{"formula": "PtTe2", "sg": "P-3m1", "case": "I substituting for Te, 1 in 18", "xc": "PBE+D3(BJ)", "remark": "doubtful: the average over energy may be far from the value at the Fermi level itself, and can even change the other way", "DOS near E_F (about ±0.4 eV) [states/eV per atom]": 0.414}
{"formula": "MoSeTe", "sg": "No. 31", "xc": "r²SCAN+rVV10", "remark": "doubtful: it includes the strain energy of another functional's geometry", "formation enthalpy [eV per atom]": -0.43}
{"formula": "potassium nitrate phase IV(010) surface", "case": "t_film = 10.6 Å", "xc": "PBE+D3(BJ)", "electron affinity χ [eV]": 3.56}
{"formula": "ordered W0.5Mo0.5N", "sg": "No. 164", "case": "vanadium-on-W substitution, on 1 of 9 sublattice sites", "xc": "DFT (PBEsol)", "DOS near E_F (about ±0.4 eV) [states/eV per atom]": 0.457}
{"formula": "In4AlGaAs6", "sg": "Cm", "case": "(010) surface, 12.6 Å film", "xc": "DFT (PBEsol)", "ionization potential (IP) [eV]": 4.87}
{"formula": "ordered Si0.375Ge0.625", "sg": "No. 215", "xc": "DFT (PBEsol)", "highest Γ-point phonon frequency of the simulation cell [cm^-1]": 401.9}
{"formula": "SnGeBi4Te8", "sg": "C2/m", "case": "sheet, 1 layer", "xc": "rVV10", "formation enthalpy [eV per atom]": -0.16}
{"formula": "zirconium vanadium sulfide (ZrVS4)", "case": "free-standing 2D crystal", "xc": "r²SCAN+rVV10", "DOS near E_F (about ±0.4 eV) [states/eV per atom]": 0.391, "spin polarization near the Fermi level [%]": 93.17, "maximum local spin moment [μB]": 1.206}
{"formula": "ordered W0.5Mo0.5Te2", "sg": "No. 8", "case": "free-standing 2D crystal, number of layers: 4", "xc": "DFT (LDA)", "remark": "doubtful", "electron affinity χ [eV]": 4.20}
{"formula": "Li5In4 intermetallic", "sg": "No. 164", "case": "(11-20) slab, t_film = 4.7 Å", "xc": "DFT (r2SCAN)", "remark": "doubtful: it includes the strain energy of another functional's geometry", "surface energy σ [J m⁻²]": 0.58}
{"formula": "AlIn5P3As3", "sg": "No. 8", "xc": "DFT (PBE)", "energy relative to the composition-weighted average of Al2PAs and In2PAs in their Cm forms [meV/atom]": 6.391}
{"formula": "Ir4Mn3Al intermetallic", "sg": "No. 229", "case": "Si-on-Mn substitution, on 1 of 12 sublattice sites", "xc": "DFT (PBEsol)", "DOS near E_F (about ±0.4 eV) [states/eV per atom]": 0.570, "spin polarization near the Fermi level [%]": 63.01, "total magnetic moment per cell [μB]": 44.62, "maximum local spin moment [μB]": 3.452}
{"formula": "ordered Hf0.5Ti0.5Cl4", "sg": "No. 3", "case": "vanadium-on-Ti substitution, on 1 of 4 sublattice sites", "xc": "PET-OMat-S+D3(BJ) (machine-learned potential)", "energy of substitution [eV]": 2.36}
{"formula": "tantalum phosphide (TaP)", "sg": "No. 187", "case": "Hf-on-Ta substitution, 1-in-18 doping, with -1.2% equibiaxial strain parallel to (0001)", "xc": "DFT (PBE)", "DOS near E_F (about ±0.4 eV) [states/eV per atom]": 0.215}
{"formula": "NiAgCu4 intermetallic", "sg": "No. 8", "case": "(010) slab, t_film = 3.7 Å", "xc": "RPBE", "remark": "doubtful", "DOS near E_F (about ±0.2 eV) [states/eV per atom]": 0.449}
{"formula": "GeAsSe", "case": "Ga-on-Ge substitution (site 1 of 2) in a sheet, with 25% gallium", "xc": "DFT (r2SCAN)", "total magnetic moment per cell [μB]": 1, "maximum local spin moment [μB]": 0.109}
{"formula": "indium gallium aluminum phosphide (InGaAlP3)", "sg": "No. 44", "case": "(010) slab, t_film = 5.9 Å", "xc": "HSE06@PBE", "electron affinity χ [eV]": 4.73}
{"formula": "indium antimonide (InSb)", "case": "(110) slab, t_film = 9.4 Å", "xc": "hybrid DFT (HSE06)", "electron affinity χ [eV]": 3.58, "experiment": "electron affinity 4.59 eV (single crystal, (110) face, photoelectric threshold minus gap)"}
{"formula": "TiNi2Al", "sg": "Fm-3m", "case": "(110) surface, 8.3 Å film", "xc": "DFT (LDA)", "WF [eV]": 4.48}
{"formula": "iridium palladium silicide (IrPdSi2)", "sg": "No. 31", "case": "(100) slab, t_film = 3.5 Å", "xc": "DFT (PBE)", "DOS near E_F (about ±0.4 eV) [states/eV per atom]": 0.610}
{"formula": "diamond-cubic Ge", "sg": "Fd-3m", "case": "N substituting for Ge, 1 in 32", "xc": "DFT (LDA)", "remark": "doubtful: it includes the strain energy of another functional's geometry", "energy of substitution [eV]": 1.38}
{"formula": "BST50 (BaSrTi2O6)", "sg": "No. 160", "case": "neutral vacant O site (6-fold site), periodic cell with 30 atoms", "xc": "DFT (PBE)", "remark": "doubtful: the result may have an error that comes from the set-up or the analysis", "mean radial displacement of the defect's first coordination shell (positive outward) [Å]": 0.261}
{"formula": "indium gallium aluminum phosphide (In2Ga4AlP7)", "sg": "No. 44", "case": "neutral vacant P site (site 4 of 7), periodic cell with 28 atoms", "xc": "DFT (PBEsol)", "mean radial displacement of the defect's first coordination shell (positive outward) [Å]": -0.206, "maximum host-atom displacement [Å]": 0.950}
{"formula": "ordered Si0.25Ge0.75O2", "sg": "No. 156", "xc": "DFT (LDA)", "formation enthalpy [eV per atom]": -2.06}